Calculated properties

| formula | symmetry | case | functional | average DOS within approximately ±0.4 eV of the Fermi level [states/eV per atom] |
|---|---|---|---|---|
| MgSc2Pt2 | P4/mbm, No. 127 | neutral platinum vacancy, 30-atom cell | PBEsol | 0.749 |